Compound; Symmetry; System; Functional; Remark; Result
diamond cubic Si; Fd-3m, cubic; substitutional Pt impurity next to a H interstitial (Pt(Si)–H(i)), charge -1, C1 but nearly Cs symmetry, local vibrational mode: the 3rd highest of 3, a bend or wag of H across its bond to Pt; RPBE at r2SCAN's lattice; the ground state's spin is unsure; harmonic vibrational frequency (64-site supercell, single k-point) 582 cm^-1
OH-terminated amorphous SiO2 (4.1 OH nm⁻²); -; "band of the bend of OH bonded to Si (mixed with the antisymmetric N-C stretch of CH3 bonded to N; the highest in wavenumber of 3 such; one mode per cell) at the reacting site after the step O-H* + SiMe2(NMe2)2 → O-SiMe(NMe2)2* + CH4, cell covering 1.5 square nanometres"; r2SCAN+rVV10; "such values missed their lab check in r2SCAN+rVV10; one small patch, and a learned potential made the glass; the product may have lower forms"; ω_harm 1196 cm^-1
cubic ZnTe; -; N-for-Te substitution next to a H interstitial (N(Te)–H(i)), charge 0, C3v symmetry, local vibrational mode: the 2nd highest of 5, a bend or wag of H across its bond to N, 2-fold degenerate; RPBE at r2SCAN's lattice; -; harmonic vibrational frequency (64-site supercell, single k-point) 852 cm^-1
monoclinic HfO2; P21/c, monoclinic; C-for-O substitution next to an Y-for-Hf substitution (CO–YHf), charge +3, at a 3-fold site of O, C1 symmetry, local vibrational mode: the 2nd highest of 2; r2SCAN; its lab check passed, but had no case like this; "harmonic vibrational wavenumber 1289 cm^-1; vibrational frequency in the harmonic approximation with the defect's C labelled as ¹³C rather than ¹²C 1262 cm^-1; ω_harm (¹⁶O→¹⁸O, one O at 1.29 Å from defect C) 1263 cm^-1"
alpha-GaN; -; B-for-Ga substitution next to a F-for-N substitution (BGa–FN), charge +2, Cs symmetry, local vibrational mode: the 3rd highest of 9, mostly of atoms other than the defect's B and F; HSE06 at r2SCAN's lattice; -; harmonic vibrational wavenumber 816 cm^-1
β-phase Si3N4 (0001) surface with areal densities of 6.0 NH2/nm² and 6.0 NH/nm²; -; band of the antisymmetric C-H stretch of CH3 bonded to Si (6 modes per cell) at the reacting site after the step N-H* + SiMe3Cl → N-SiMe3* + HCl, cell covering 1.5 square nanometres; PBEsol; "such values missed their lab check in r2SCAN+rVV10; the product may have lower forms"; intensity-weighted band center in the harmonic approximation 3030 cm^-1
otherwise H-covered Ge(001)-2×1, with its top layer of Si; -; "band of the wag of SiH2 bonded to two Ge (mixed with the bend of SiH bonded to Cl and two Ge; one mode per cell) at the reacting site before the step Cl* + H* → HCl(g) (with both atoms from the first of two neighbouring top atoms that aren't dimerised (SiH-Cl and SiH-H); each site atom also has an outer H), cell covering 2.6 square nanometres"; r2SCAN+rVV10; -; "ω_harm 651 cm^-1; harmonic band position after H → D exchange 484 cm^-1"
gaseous W(N2)⁺; -; sextet, cation of: (dinitrogen)tungsten; ωB97X-D3(BJ); -; "harmonic wavenumber of normal mode 1 of 4 in order of increasing frequency 280 cm^-1; harmonic wavenumber of normal mode 2 of 4 in order of increasing frequency 281 cm^-1; harmonic wavenumber of normal mode 3 of 4 in order of increasing frequency 326 cm^-1; harmonic wavenumber of normal mode 4 of 4 in order of increasing frequency 2389 cm^-1"
hydroxyl-terminated α-Al2O3(0001) (15.3 μ-OH/nm²); -; "band of the bend of OH bonded to two Al (mixed with the bend of OH bonded to two Al and Hf; the higher in wavenumber of 2 such; 5 modes per cell) at the reacting site after the step O-H* + HfI4 → O-HfI3* + HI, cell covering 1.4 square nanometres"; PBEsol; "such values missed their lab check in r2SCAN+rVV10; the product may have lower forms"; intensity-weighted band center in the harmonic approximation 870 cm^-1
4H-SiC; -; P-for-C substitution next to a N interstitial (P(C)–N(i)), 4H polytype, charge 0, C1 symmetry, local vibrational mode: the 2nd highest of 2 found about its light atoms; PBEsol at r2SCAN's lattice; may lie within the host's longitudinal optical band; harmonic vibrational wavenumber 967 cm^-1
hydroxylated monoclinic ZrO2(-111) slab carrying 4.5 bridging OH groups per square nanometer; -; "band of the antisymmetric Si-C stretch of CH3 bonded to Si (mixed with the rock of CH3 bonded to Si; one mode per cell) at the reacting site after the step O-H* + SiMe3(NMe2) → O-SiMe3* + HNMe2, cell covering 1.3 square nanometres"; rev-vdW-DF2; "such values missed their lab check in r2SCAN+rVV10; the product may have lower forms"; ω_harm 664 cm^-1